Calculated properties

We ran B2GP-PLYP-D3(BJ)//ωB97X-D3(BJ) on the gas-phase ion-pair formation e⁻ + n-C3F7OCF=CF2 → n-C3F7⁺ + CF2CFO⁻ + e⁻ (parent molecule: perfluoro(propyl vinyl ether)) (remark: not checked against measurements) and found that its thermochemical threshold Eth(0 K) is 9.17 eV.